{"compound": "reaction NiCp2* + O* → Ni(cyclo[CCHCHCHCH])(Cp)* + OH* on Ni(111)", "method": "harmonic transition-state theory on rev-vdW-DF2", "remark": "this method missed its lab check on barriers; an adsorbate's ring lies on the surface, and has nearly left its metal", "lg(k_rev/s⁻¹) at 300 °C, site-normalised, unit coverages": -9.4}
{"compound": "dried amorphous SiO2, with strained, exposed Si and 1.4 free OH per nm²", "system": "reaction O-H* + WF6 → O-WF5* + HF (first ligand exchange), computational cell spanning 1.45 nm^2", "method": "HSE06-D3(BJ)//r²SCAN+rVV10 with a ωB97M-V cluster correction", "remark": "r2SCAN+rVV10 missed its lab check on barriers; may bind too strongly, as part of the slab is held; one patch of a glass that a learned potential made", "activation energy Ea measured from the adsorbed state [eV]": 0.88, "overall barrier Eb (biggest climb from any state to a downstream state, up to and including desorption) [eV]": 0.88}